monoclinic hafnium(IV) oxide (P21/c, No. 14), nearest-neighbor In_Hf–Lu_Hf pair, net spin 0 μB at charge 0 and 1 μB at charge -1 by DD-r2SCAN (remark: one charge is never the lowest (negative U); such values missed their lab check) => vertical PL energy, conduction band electron captured by the defect at q = 0 0.34 eV
amorphous phase of In-Ga-Zn-O with 2:1:3 cation stoichiometry, 19 non-hydroxyl O atoms (those within 4 Å of the defect) at an O vacancy holding two H (charge +2; as one H on metal and a hydroxyl; the missing O was bonded to 3 In and 1 Zn; nearest metals In at 2.1 Å, In at 2.1 Å, Zn at 2.5 Å, In at 2.6 Å and Zn at 3.2 Å) by r2SCAN (remark: not checked against measurements; a learned potential made the glass; without the cell's charged background, about 0.2 eV higher per unit of positive charge) => initial-state contribution to the mean oxygen 1s binding-energy shift from the same atoms in the absence of the defect 0.20 eV